Simulation summary

LiBaGaF6 in P312 was studied in PBE, where its theoretical density equals 3.967 g/cm3 and its avg. NN distance rNN equals 2.026 Å. γ'-MoC was studied in PBEsol, where its theoretical density equals 8.750 g/cm3, its avg. NN distance rNN equals 2.181 Å, its length of lattice vector a equals 2.892 Å, its length of lattice vector c equals 11.31 Å and its avg. NN distance at the C site (6 neighbors) equals 2.188 Å. Experiment gives MoC (P63/mmc) a = 2.93, c = 10.97 Å (γ' (Bi)). Experiment gives MoC (phase not stated) a density of 9.15 g/cm³ (calculated from X-ray cell). Within PBEsol, InAl3N4 in Pmn21 is found to have a theoretical density of 4.518 g/cm3, an avg. NN distance rNN of 1.914 Å, a length of lattice vector a of 3.195 Å, a b lattice parameter of 11.17 Å, a length of lattice vector c of 5.187 Å and an avg. NN distance at the Al site (4 neighbors) of 1.909 Å. GeAs2CSe5 in P3m1 was studied in rev-vdW-DF2, where its theoretical density equals 5.638 g/cm3, its avg. NN distance rNN equals 2.604 Å, its length of lattice vector a equals 3.744 Å, its length of lattice vector c equals 15.27 Å and its average first-shell bond length around the Se site equals 2.655 Å. Within rev-vdW-DF2, Ge2BiSbTe5 in P3m1 is found to have a theoretical density of 6.704 g/cm3, an avg. NN distance rNN of 3.018 Å, a length of lattice vector a of 4.303 Å, a length of lattice vector c of 17.21 Å and an avg. NN distance at the Bi site (6 neighbors) of 3.166 Å. Within r2SCAN, Ti5RhAl10 in P4mm is found to have a theoretical density of 4.105 g/cm3, an avg. NN distance rNN of 2.741 Å, a length of lattice vector a of 3.909 Å, a length of lattice vector c of 16.20 Å and an avg. NN distance at the Rh site (12 neighbors) of 2.738 Å. Within PBEsol, La2CoVO6 in P4/mmm is found to have a theoretical density of 7.196 g/cm3, an avg. NN distance rNN of 2.046 Å, a length of lattice vector a of 3.827 Å, a length of lattice vector c of 7.620 Å and an avg. NN distance at the Co site (6 neighbors) of 1.906 Å. Within PBE, CoF2 in P42/mnm (remark: not the ground state) is found to have a theoretical density of 4.460 g/cm3, an avg. NN distance rNN of 2.027 Å, a length of lattice vector a of 4.718 Å, a length of lattice vector c of 3.243 Å and an avg. NN distance at the Co site (6 neighbors) of 2.065 Å. Measurements on CoF2 (P42/mnm) find a density of 4.46 g/cm³ (298 K) and a = 4.7, c = 3.19 Å (rutile). Within PBEsol, ordered PbS0.25Se0.75 in Pmmm is found to have a theoretical density of 8.213 g/cm3, an avg. NN distance rNN of 3.008 Å, a length of lattice vector a of 4.279 Å, a b lattice parameter of 6.058 Å, a length of lattice vector c of 8.563 Å and an avg. NN distance at the Pb site (6 neighbors) of 3.028 Å. Within PBEsol, VZr in Pm-3m (uniaxial strain ∥ [001]: -1.2%) is found to have a theoretical density of 6.485 g/cm3, an avg. NN distance rNN of 2.870 Å, a shortest V–neighbor distance in the first coordination shell of 2.870 Å, a maximum first-shell bond length around vanadium of 2.870 Å and a mean lateral strain ε_lat of 0.450 %. Within PBE, TiTaO4 in P-4m2 is found to have a theoretical density of 7.697 g/cm3, an avg. NN distance rNN of 1.982 Å, a length of lattice vector a of 3.492 Å, a length of lattice vector c of 5.179 Å and an avg. NN distance at the Ti site (4 neighbors) of 1.996 Å. Within PBE, Zr5TiN6 in P-3m1 is found to have a theoretical density of 6.948 g/cm3, an avg. NN distance rNN of 2.263 Å, a length of lattice vector a of 3.215 Å, a length of lattice vector c of 15.70 Å and an avg. NN distance at the Zr site (6 neighbors) of 2.286 Å.